formula, symmetry, method, result
monoclinic Cs₂La₂US₆, "C2/m, No. 12", r2SCAN+rVV10, "b-axis hole mass mh,b 15 m_0; effective hole mass along a direction 3° from the a axis 38 m_0"
CdSiO3, C2/c, DFT-r2SCAN, "mh* (12° from c*) 2.7 m_0; effective hole mass along a direction 12° from the a axis 4.5 m_0; b-axis hole mass mh,b 5.2 m_0"